Simulation summary

DFT (r2SCAN) gives SnGaZn2Pd4 (#123) a lattice parameter a of 4.299 Å and a unit-cell edge length c of 6.515 Å.

DFT (r2SCAN) predicts that a substitutional Cr impurity at the Fe site (Cr_Fe) (next to 4 Fe, 4 Mn and 4 Ni) in Ni2Fe2Mn (#123) (Cr doping level: 12.5%) (remark: doubtful) has a lattice parameter a of 2.594 Å, a unit-cell edge length c of 17.66 Å, an average nearest-neighbor distance at the 12-coordinate dopant site of 2.612 Å and a relative change in mean atomic volume of 0.580 %.

DFT (r2SCAN) predicts that a substitutional Pt impurity at the Ru site (Pt_Ru) in pyrite-type RuO2 (1 out of 8) has a lattice parameter a of 4.849 Å, an average nearest-neighbor distance at the 6-coordinate dopant site of 2.021 Å and a relative change in mean atomic volume of 0.685 %.

DFT (r2SCAN) gives a substitutional Nb impurity at the Ta site (Nb_Ta) in CuCo9WTa (#160) (1 out of 4) a lattice parameter a of 5.073 Å, a unit-cell edge length c of 18.59 Å, an average nearest-neighbor distance at the 12-coordinate dopant site of 2.559 Å and a relative change in mean atomic volume of 0.024 %.

DFT (r2SCAN) predicts that a substitutional Sn impurity at the Si site (Sn_Si) in hexagonal YSi2 (1 out of 16) has a lattice parameter a of 4.132 Å, a unit-cell edge length c of 4.004 Å, an average nearest-neighbor distance at the 3-coordinate dopant site of 2.576 Å and a relative change in mean atomic volume of 3.111 %.

hybrid DFT (HSE06) gives Ga2CuPSe2 (#119) a lattice parameter a of 3.907 Å, a unit-cell edge length c of 16.94 Å, a crystallographic density Dx of 5.034 g/cc, a mean nearest-neighbour distance of 2.396 Å and an average bond length from Se to its 4 closest atoms of 2.430 Å.

DFT (r2SCAN) gives V substituting for Ti in Ti2NbZn3 (P4/mmm) (1 in 8) a lattice parameter a of 2.815 Å, a unit-cell edge length c of 11.68 Å, an average nearest-neighbor distance at the 12-coordinate dopant site of 2.768 Å and a relative change in mean atomic volume of 0.143 %.

DFT (r2SCAN) predicts that a substitutional Mn impurity at the In site (Mn_In) (site 1 of 2) in InSb (#63) (Mn doping level: 8.33%) has a lattice parameter a of 6.069 Å, a b of 6.099 Å, a unit-cell edge length c of 18.42 Å, an average nearest-neighbor distance at the 8-coordinate dopant site of 3.266 Å and a relative change in mean atomic volume of -1.102 %.

DFT (r2SCAN) predicts that Y2Rh2Zn (Immm) has a lattice parameter a of 4.109 Å, a b of 5.865 Å, a unit-cell edge length c of 8.210 Å, a crystallographic density Dx of 7.536 g/cc, a mean nearest-neighbour distance of 2.697 Å and a minimum atomic pair distance r_min of 2.569 Å.

DFT (PBEsol) predicts that perovskite URbO3 has a lattice parameter a of 4.311 Å. Measurements on it find a = 4.323 Å (cubic perovskite).

DFT (r2SCAN) predicts that Co2PtCu5 (Cmmm) has a lattice parameter a of 5.124 Å, a b of 7.341 Å and a unit-cell edge length c of 5.131 Å.

DFT (r2SCAN) predicts that RuHfSc4 (#123) has a lattice parameter a of 3.234 Å, a unit-cell edge length c of 12.58 Å, a crystallographic density Dx of 5.798 g/cc, a mean nearest-neighbour distance of 2.946 Å and a minimum atomic pair distance r_min of 2.743 Å.